Simulation summary

[the relaxation of a second structure type (r2SCAN)] NaCaSb (sodium calcium antimonide) [Pnma]: DFT bandgap change ΔE_g on going to the ZrBeSi-type phase = -1.1 eV, volume change on transformation to the ZrBeSi-type structure = -2.7 %
[the relaxation of a second structure type (r2SCAN)] ZrCoAs [F-43m]: DFT bandgap change ΔE_g on going to the ZrBeSi-type phase = -1.37 eV, volume change on transformation to the ZrBeSi-type structure = -2.7 %